{"compound": "PbSSeSn", "space_group": "Amm2, orthorhombic", "system": "-2% axial strain in the [100] direction", "method": "r²SCAN+rVV10", "remark": "doubtful", "harmonic mean of the directional hole effective masses [m₀]": 0.163}
{"compound": "AlGaO6Sc2", "space_group": "P-6m2, hexagonal", "method": "PBEsol", "harmonic mean of the directional hole effective masses [m₀]": 1.129}
{"compound": "WMoS4", "space_group": "R3m", "system": "+3% biaxial strain in the (0001) plane", "method": "PBE+D3(BJ)", "harmonic mean of the directional hole effective masses [m₀]": 0.549, "total energy per atom referenced to zero strain [meV atom⁻¹]": 25.92, "average in-plane stress (tensile positive) [GPa]": 7.883}
{"compound": "Al2Ga3N5", "space_group": "I-4m2, tetragonal", "system": "+1.5% [001] uniaxial strain, lateral dimensions fixed", "method": "PBE", "harmonic mean of the directional hole effective masses [m₀]": 0.490, "total energy per atom referenced to zero strain [meV atom⁻¹]": 1.960, "uniaxial tensile stress (negative in compression) [GPa]": 3.855}
{"compound": "O6Si2Zr", "space_group": "C222, orthorhombic", "system": "biaxial ε∥ = -1.5%, (100) plane", "method": "PBEsol", "remark": "doubtful", "harmonic mean of the directional hole effective masses [m₀]": 1.984}
{"compound": "ScAl3O6", "space_group": "Cm", "system": "+3.6% biaxial strain in the (100) plane, other dimensions held", "method": "vdW-DF-cx", "remark": "doubtful", "harmonic mean of the directional hole effective masses [m₀]": 3.122}
{"compound": "Al2As2Ga2PSb", "space_group": "Aem2, orthorhombic", "method": "LDA", "harmonic mean of the directional hole effective masses [m₀]": 0.152}
{"compound": "Pb6S2Se3Te", "space_group": "P2, monoclinic", "method": "r2SCAN", "remark": "doubtful", "harmonic mean of the directional hole effective masses [m₀]": 0.134}
{"compound": "CsHgSbSe3", "space_group": "Cmc2_1, orthorhombic", "system": "under biaxial strain of +2% in the (100) plane, other dimensions fixed", "method": "LDA", "harmonic mean of the directional hole effective masses [m₀]": 0.553, "total energy per atom referenced to zero strain [meV atom⁻¹]": 3.339, "average in-plane stress (tensile positive) [GPa]": 0.886}
{"compound": "Al3As2Sb", "space_group": "P3m1, trigonal", "system": "at the lattice parameters of Ga3As2Sb", "method": "PBEsol", "harmonic mean of the directional hole effective masses [m₀]": 0.272}
{"compound": "GeLiO5Ta", "space_group": "C2/c, monoclinic", "system": "+2.4% axial strain in the [010] direction", "method": "PBE", "remark": "doubtful", "harmonic mean of the directional hole effective masses [m₀]": 3.528}
{"compound": "BaSrHfSnO6", "space_group": "Pmmm", "system": "-0.8% uniaxial strain along [010]", "method": "r²SCAN+SOC", "remark": "doubtful", "harmonic mean of the directional hole effective masses [m₀]": 1.201}
{"compound": "HfPtSi", "space_group": "F-43m", "method": "PBE", "harmonic mean of the directional hole effective masses [m₀]": 0.419, "Voigt–Reuss–Hill shear modulus [GPa]": 64.72, "polycrystalline Young's modulus (Hill) [GPa]": 171.3, "c11 [GPa]": 224.2, "c12 [GPa]": 130.0}
{"compound": "Cd3SeTe2", "space_group": "Imm2, orthorhombic", "system": "under biaxial strain of +1.5% in the (010) plane, other dimensions fixed", "method": "PBEsol", "harmonic mean of the directional hole effective masses [m₀]": 0.131, "total energy per atom referenced to zero strain [meV atom⁻¹]": 4.081, "average in-plane stress (tensile positive) [GPa]": 1.449}
{"compound": "Ge2MgO6Zn", "space_group": "R3, rhombohedral", "system": "+2.4% [11-20] uniaxial strain, lateral dimensions fixed", "method": "LDA", "remark": "doubtful", "harmonic mean of the directional hole effective masses [m₀]": 2.507}
{"compound": "WSeS (tungsten sulfoselenide)", "system": "isolated sheet, +2.25% uniaxial strain along the shortest lattice vector", "method": "PBE", "harmonic mean of the directional hole effective masses [m₀]": 0.428, "total energy per atom referenced to zero strain [meV atom⁻¹]": 5.650, "uniaxial stress (tension positive) [N/m]": 2.649}